Calculated properties

MoOCl₄(ads) → MoCl₄(ads) + O(ads) on Mo(110) at a B precoverage of 23.2 nm⁻², A = 1.12 nm² by RPBE//rev-vdW-DF2 (remark: an earlier saddle may be higher) → apparent activation energy relative to the gas-phase reactant -0.01 eV
reaction Cu(hfac)(vtms)* → Cu(hfac)* + vtms* on Al-terminated θ-CuAl2(001) precovered with 15.9 Al per nm², 1.83 nm² cell, hfac: hexafluoroacetylacetonate, vtms: vinyltrimethylsilane, SiC5H12 by optB88-vdW//rev-vdW-DF2 (remark: the same calculation in rev-vdW-DF2 missed its lab check on clean surfaces' barriers; the surface itself rearranges; only an estimate, as no saddle converged; further bonds break past the saddle) → apparent activation energy relative to the gas-phase reactant -2.92 eV
reaction Ru(Me-amd)2(CO)2* → Ru(CH3NC(CH3)NCH2)(Me-amd)(CO)2* + H* on Ru(0001) precovered with 10.1 H per nm², 1.59 nm² cell, Me-amd: N,N'-dimethylacetamidinate by r²SCAN+rVV10//rev-vdW-DF2 (remark: the same calculation in rev-vdW-DF2 missed its lab check on clean surfaces' barriers; the search may have missed a lower arrangement of the layer; any barrier to entering the layer is left out) → apparent activation energy relative to the gas-phase reactant -2.73 eV
AlH₂Br_ad → AlHBr_ad + H_ad on Al-terminated γ-TiAl (110) by r²SCAN+rVV10//rev-vdW-DF2 (remark: the same calculation in rev-vdW-DF2 missed its lab check; the slab's lower magnetic state isn't used) → apparent activation energy relative to the gas-phase reactant -2.28 eV
HCl(ads) → Cl(ads) + H(ads) over Rh(111) at 7.9 nm⁻² CO precoverage, A = 1.01 nm² by optB88-vdW//rev-vdW-DF2 (remark: the same calculation in rev-vdW-DF2 missed its lab check on clean surfaces' barriers; any barrier to entering the layer is left out) → apparent activation energy relative to the gas-phase reactant -0.13 eV
the reaction SiBr3I* → SiBr3* + I* on Si-terminated hexagonal MoSi2(10-11) by RPBE//rev-vdW-DF2 (remark: the surface itself rearranges) → apparent activation energy relative to the gas-phase reactant 0.76 eV
bond-breaking step that turns adsorbed AlClI₂ into adsorbed AlI₂ plus chlorine adatom on Al/Co-terminated CoAl(110) by rev-vdW-DF2 (remark: this method missed its lab check) → apparent activation energy relative to the gas-phase reactant -2.49 eV
dissociation of adsorbed SiF2I2 into SiFI2* and F* on Si-terminated CoSi2(111) by RPBE//rev-vdW-DF2 (remark: the path may rise further; only an estimate, as no saddle converged) → apparent activation energy relative to the gas-phase reactant 1.51 eV